{"compound": "delta-YH₂ (331)", "space_group": "Fm3̄m, cubic", "method": "r²SCAN+rVV10", "surface formation energy [J m⁻²]": 1.28}
{"compound": "kravtsovite (PdAg₂S)", "method": "r2SCAN", "density [g/cm³]": 8.47, "ΔE vs. competing phases [meV per atom]": 38, "cohesive energy per atom [eV/atom]": 3.39, "N(E_F) [per eV per atom]": 0.10}
{"compound": "orthorhombic ErPt", "space_group": "Pnma, orthorhombic", "method": "r2SCAN", "mean atomic volume [Å3/atom]": 21.2}
{"compound": "triclinic RaUO₄", "space_group": "P1̄, triclinic", "method": "r²SCAN+rVV10", "density [g/cm³]": 7.42, "ΔE vs. competing phases [meV per atom]": 151, "cohesive energy per atom [eV/atom]": 6.46}
{"compound": "tetragonal Pt₈In₂Po", "space_group": "P4/mmm, tetragonal", "method": "r2SCAN", "mean atomic volume [Å3/atom]": 17.7}
{"compound": "Ti₃SnC₂ MAX phase", "space_group": "P6₃/mmc, hexagonal", "method": "r2SCAN", "mean atomic volume [Å3/atom]": 13.3}
{"compound": "Cs2Ba2Mg3(CO3)6", "space_group": "R-3", "method": "r2SCAN", "magnetic moment [Bohr magnetons per atom]": 0.00}
{"compound": "tetragonal BaLu₃Ir₄", "space_group": "P4/mmm, tetragonal", "method": "r2SCAN", "mean atomic volume [Å3/atom]": 20.1}
{"compound": "cubic-phase BN containing 10^18.4 Be atoms/cm³ after growth in 10^0 bar of hydrogen at 1700 °C (anion share 1)", "method": "r²SCAN", "remark": "hydrogen from H2 or its compound with the anion, whichever gives it the lower chemical potential; in holes, at the solubility limit", "log10 of the doping limit in cm⁻³": 19.56}
{"compound": "tetragonal ZnS", "space_group": "P4/nmm, tetragonal", "measured": "ZnS (phase not stated): cohesive energy = 3.18 eV per atom (heats of formation); ZnS (wurtzite, P63mc): density = 4.1 g/cm³ (300 K)", "method": "r²SCAN+rVV10", "density [g/cm³]": 4.20, "ΔE vs. competing phases [meV per atom]": 266, "cohesive energy per atom [eV/atom]": 3.09}
{"compound": "cubic Ba₂Ru (111)", "space_group": "Fm3̄m, cubic", "method": "PBE", "electron work function [eV]": 2.22}
{"compound": "wurtzite BP (101̄0)", "method": "band alignment in G0W0 (on r²SCAN's bands)", "G0W0 ionization potential [eV]": 5.68, "depth of the G0W0 conduction band minimum below the vacuum level at the most stable surface [eV]": 3.81}
{"compound": "orthorhombic Ca₃Sb₂", "space_group": "Pnma, orthorhombic", "method": "r2SCAN", "magnetic moment [Bohr magnetons per atom]": 0.00}
{"compound": "NaLi3SiO4", "space_group": "I41/a", "method": "r2SCAN", "density [g/cm³]": 2.49, "ΔE vs. competing phases [meV per atom]": -29, "cohesive energy per atom [eV/atom]": 4.94}
{"compound": "as-grown Ge:Ga (Ga concentration 10^20.4 cm⁻³, growth at 900 °C)", "method": "HSE (25% exact exchange in Si, 33% in Ge)", "acceptor ionization energy E_A [eV]": 0.00983}
{"compound": "monoclinic PbPdO₄", "space_group": "P2/c, monoclinic", "method": "r²SCAN+rVV10", "mean atomic volume [Å3/atom]": 12.3}
{"compound": "monoclinic LiAlSi₂O₆", "space_group": "C2/c, monoclinic", "system": "neutral Si vacancy, Si-rich", "method": "r2SCAN", "E_f [eV]": 13.68}
{"compound": "crystal of SnS grown at anion share 1 and a temperature of 370 °C, with sodium doping of 10^20.22 per cm³", "method": "r²SCAN", "log10 p (cm^-3)": 20.22, "log₁₀ of the charge carried by compensating defects in e per cm³": 14.14, "μ − μ_sat [eV]": -0.0117}
{"compound": "Sc2SnC", "space_group": "P63/mmc", "system": "(10-12) surface", "method": "r2SCAN", "electron work function [eV]": 2.86}
{"compound": "rhombohedral Sr₃CaTiO₆", "space_group": "R3̄c, rhombohedral", "method": "r2SCAN", "heat of formation [eV/atom]": -3.23}
{"compound": "rhombohedral GeI₂ (101̄1)", "space_group": "R3̄, rhombohedral", "method": "r²SCAN+D4", "surface formation energy [J m⁻²]": 0.12}
{"compound": "hexagonal ThPt₅", "space_group": "P6/mmm, hexagonal", "method": "r²SCAN+rVV10", "mean atomic volume [Å3/atom]": 18.2}
{"compound": "Sn PKA in GaAs (ε = +1.4%)", "method": "PBEsol", "formation energy E_f of the Frenkel pair [eV]": 5.09, "defect-pair relaxation volume [Å3]": 1.49}
{"compound": "orthorhombic FeAlB (010)", "space_group": "Cmcm, orthorhombic", "method": "r2SCAN", "remark": "on (010), nearest to Al", "r2SCAN E_act for surface dissociation of H₂ (gas-phase initial state) [eV]": 0.50, "r2SCAN transition-state energy for H₂ dissociation [eV]": 0.50, "adsorption energy ΔE_ads of H₂ dissociated into neighboring fragments, calculated with r2SCAN [eV]": -0.79}